Calculated properties

crystal & space group & case & functional & remark & result \\
\hline
orthorhombic lanthanum niobium oxide (La3NbO7) & Pnma & +1.2% biaxial strain in the (100) plane & PBEsol & doubtful & electron effective mass m* 1.50 m₀ \\
tetragonal strontium hafnium titanium oxide (Sr3HfTiO7) & I4mm & +0.75% biaxial strain in the (110) plane & r2SCAN & - & calculated lowest direct band-gap energy E_dir 2.574 eV \\
tetragonal SrAgAl3Ga3 intermetallic & P4mm & -1.5% biaxial strain in the (100) plane & PBEsol & - & density of electronic states g(E) within roughly 0.2 eV on either side of the Fermi level 0.248 states/eV per atom; E_strain 3.458 meV per atom; average in-plane stress (tensile positive) -1.997 GPa \\
cubic Cu3Ga intermetallic & Pm-3m & - & r2SCAN & - & volume per atom 12.1 Å³/atom \\
C4H3F2N & Pbca & at 3 GPa & r2SCAN+D3(BJ) & - & calculated lowest direct band-gap energy E_dir 3.587 eV \\
trigonal Ta2Cr3C2N3 & P3m1 & - & MACE-MPA-0 (machine-learned potential) & - & ΔEf -0.37 eV atom⁻¹ \\
Sn3Ge3S2Te4 & Pm & - & HSE06 & - & calculated lowest direct band-gap energy E_dir 0.387 eV \\
rhombohedral RbIBr6 & R-3m & - & PBEsol & without LO-TO splitting & highest Γ-point phonon frequency 188 cm-1 \\
AlGaPbBr6 & R3 & - & HSE06+D3(BJ) & - & calculated energy gap 3.60 eV \\
rhombohedral scandium indium aluminum antimonide (ScIn2Al2Sb5) & R3m & - & r2SCAN & - & mass density 4.715 g/cc; mean NN distance 2.750 angstrom; a-axis lattice constant 4.521 angstrom; lattice parameter c 111.9 angstrom; mean bond length between the Sb site and its 4 nearest neighbours 2.780 angstrom \\
hexagonal ZrAu2Al intermetallic & P63/mmc & -2.4% biaxial strain in the (0001) plane & HSEsol & - & calculated energy gap 0.00 eV \\
monoclinic titanium vanadium tin sulfide (TiV2SnS8) & P2/m & - & optB86b-vdW & doubtful: it includes the strain energy of another functional's geometry & ΔEf -0.94 eV atom⁻¹ \\